Computed values

rev-vdW-DF2//r²SCAN+rVV10 run on Ru(0001) with 4.0 O per nm² on its terrace, etch step *RuO + *O → RuO2(g) (the Ru is an adatom, and takes O from the terrace), 1.01 nm² cell (remark: not checked against measurements) finished: activation barrier = 0.44 eV, transition-state energy relative to the adsorbed products = 0.27 eV
DD-RSH-CAM run on wurtzite AlN (space group P63mc), Se on N's site (remark: a further charge may be stable; this method missed its lab check) finished: highest stable charge state = 1 e, lowest stable charge state q = 0.00 e
LAK on r²SCAN geometries run on amorphous In-Ga mixed oxide with a molar In-to-Ga ratio of 1:5, Ga atom (neighbours O at 1.85, 1.86, 1.90 and 1.92 Å; H at 2.06 Å; nearest metal Ga at 3.00 Å; 2.06 Å from the defect) at an O vacancy holding two H (charge +1; as two H on metals; the missing O was bonded to 1 In and 3 Ga; nearest metals Ga at 2.1 Å, Ga at 2.3 Å, In at 2.3 Å, Ga at 2.9 Å and In at 3.6 Å) (remark: a learned potential made the glass; the structure isn't a minimum in HSE06; this form is never the stable one in HSE06) finished: s-orbital spin population in the atom's PAW sphere = -0.007 electrons, p-orbital spin population in the atom's PAW sphere = 0.002 electrons, atomic d spin population ρ_d within the PAW radius = 0.016 electrons
transition-state theory on HSE06-D3(BJ)//r²SCAN+rVV10 run on (110) face of silicon in which every outermost atom carries one hydrogen atom, reaction PH2(tBu) → PH(tBu)* + H* (opening one of the surface's Si-Si bonds; PH2(tBu) = (tert-butyl)phosphine), 1.25 nm² periodic slab, gas held at 10 Pa (remark: r2SCAN+rVV10 missed its lab check on sticking probabilities; the product can fall back, so it assumes a further step that takes 1 s) finished: log10 of net reaction events per site per second at 150 °C, disregarding competing reactions = -14.3, log10 of net reaction events per site per second at 250 °C, disregarding competing reactions = -13.9, log10 of net reaction events per site per second at 350 °C, disregarding competing reactions = -13.7, log10 of net reaction events per site per second at 450 °C, disregarding competing reactions = -13.6
rev-vdW-DF2 run on cyclo[CCH(O)CHCHCHCH2]* on Rh(211) finished: net charge of the adsorbed species by Bader analysis = -0.71 e, adsorption-induced work function shift Δφ for a surface area of 1.07 nm² per adsorbate = -0.68 eV, maximum harmonic vibrational wavenumber of the adsorbate = 3013 cm-1
DFT-PBEsol run on clean Si0.25Ge0.75(001)-2×1, band of the bend of SiH bonded to two Ge and Si (2 modes per cell) at the reacting site after the step Si2H6(g) → Si2H5* + H* (at the two atoms of one dimer (bare Si and bare Si)), cell covering 2.5 square nanometres (remark: the product may have lower forms) finished: harmonic band position averaged over modes with intensities as weights = 571 cm-1
HSE06 on r²SCAN+rVV10 geometries run on m-phase Hf0.5Zr0.5O2 (P21/c) with a germanium content of 9.38% of all cations, stress-free, Zr15Hf14Ge3O64 SQS supercell, one configuration (remark: not checked against measurements) finished: offset of the highest occupied level from that of the polar Pca2_1 phase, aligned at the anions = 0.04 eV, conduction-band offset relative to the polar Pca21 phase (anion-aligned) = -0.20 eV
r²SCAN+rVV10//rev-vdW-DF2 run on Al(Me-amd)Cl2 on the Al/Co-terminated CoAl(110) surface, Me-amd: N,N'-dimethylacetamidinate (remark: the same calculation in rev-vdW-DF2 missed its lab check on binding energies; the slab's lower magnetic state isn't used) finished: adsorption free energy in the harmonic approximation at 200 °C and 10 Pa = -0.73 eV, adsorption free energy in the harmonic approximation at 300 °C and 10 Pa = -0.39 eV, adsorption free energy in the harmonic approximation at 400 °C and 10 Pa = -0.05 eV
hybrid DFT (HSE06) run on Pca2_1 Hf0.5Zr0.5O2:(Y,Ti) with 12.5% Y and 6.25% Ti on the cation sublattice and 3.12% charge-compensating V_O on the O sublattice, unstressed, one Hf13Zr13Y4Ti2O62 special quasi-random structure, single-domain, long axis labelled 1, positive 3 along the polarization relative to the fluorite parent phase (remark: not checked against measurements; the polar phase is strongly distorted) finished: elastic stiffness C44 = 74 GPa, elastic stiffness C55 = 64 GPa, elastic stiffness C66 = 86 GPa
HSE06 on r²SCAN geometries run on amorphous 1:1:4 indium-gallium-zinc oxide, O atom (bonded to 1 Ga and 3 Zn; 3.94 Å from the defect) at interstitial H (charge -1; as H on metal; nearest metals Zn at 1.6 Å, Zn at 1.9 Å, Zn at 2.6 Å, Zn at 2.8 Å and Zn at 2.9 Å) (remark: such values missed their lab check; a learned potential made the glass; usually not the lowest form at this charge; includes a lasting rearrangement of the glass) finished: ¹⁷O quadrupolar coupling constant C_Q = 2.48 MHz
ωB97M-V without VV10//ωB97X-D3(BJ) run on gaseous Zr(NH2)2(NMe2)2, name: diamidobis(dimethylamido)zirconium (remark: not checked against measurements) finished: electronic contribution to the mean static polarizability = 20.1 Å³
HSE06 + one-dimensional multiphonon theory run on beta-Si3N4 (space group P63/m), Sb on N's site, on the N site with 3 Si neighbours at a mean 1.74 Å, net spin 1 μB at charge -3 and 0 μB at charge -4 (remark: it has rearranged away from the named sites; one charge is never the lowest (negative U); an unsure charge correction; the repulsion is overstated; such values missed their lab check badly, and real capture can be far faster) finished: direct multiphonon electron capture cross-section at room temperature, charge state -3 = 1.5e-21 cm², direct multiphonon electron capture cross-section at 150 K, charge state -3 = 1.5e-23 cm², direct multiphonon electron capture cross-section at 450 K, charge state -3 = 1.2e-20 cm², C_n (300 K, direct multiphonon capture, defect charge q = -3 before capture) = 2e-14 cm³/s, thermal activation energy of σ_n near 300 K, electron capture at q = -3 = 0.15 eV